DFT results

According to PBE, barium titanium tin oxide (Ba2TiSnO6) [P4/mmm] (uniaxial strain ∥ [001]: -2.4%) has a strain energy per atom of 5.958 meV/atom and a uniaxial normal stress (compression negative) of -5.763 GPa.

According to CHGNet 0.3.0 (machine-learned potential), titanium bismuth iron oxide (TiBiFe2O6) [R3] (+2% biaxial strain parallel to (0001)) has a strain energy per atom of 6.090 meV/atom and a half-trace of the in-plane stress tensor (compression negative) of 4.015 GPa.

According to rigid-ion Morse (force field), Zr3SiO8 [P-43m] (uniaxial strain ∥ [110]: +2.4%) has a strain energy per atom of 2.416 meV/atom and a uniaxial normal stress (compression negative) of 3.093 GPa.

At the PET-OMat-S (machine-learned potential) level, ordered Cs0.5Na0.5Cd4Bi3 [Pmmm] (+1.5% biaxial strain parallel to (001)) shows a strain energy per atom of 0.888 meV/atom and a half-trace of the in-plane stress tensor (compression negative) of 0.282 GPa.

At the r2SCAN level, BaIn2 intermetallic [P4/nmm] (uniaxial strain ∥ [110]: -1.5%) shows a strain energy per atom of 1.528 meV/atom and a uniaxial normal stress (compression negative) of -0.962 GPa.

At the SevenNet-l3i5 (machine-learned potential) level, ordered Sn0.75Si0.25C [P-43m] (-0.8% biaxial strain parallel to (001)) shows a strain energy per atom of 1.107 meV/atom and a half-trace of the in-plane stress tensor (compression negative) of -1.525 GPa.

According to GFN1-xTB (tight binding), CaF2-type CoSi2 (+1% (001) biaxial strain, out-of-plane dimension fixed) has a strain energy per atom of 3.044 meV/atom and a half-trace of the in-plane stress tensor (compression negative) of 3.422 GPa.

At the SevenNet-0 (machine-learned potential) level, YSc6InN8 [C2/m] (+2.4% uniaxial strain along [001]) shows a strain energy per atom of 4.483 meV/atom and a uniaxial normal stress (compression negative) of 4.828 GPa.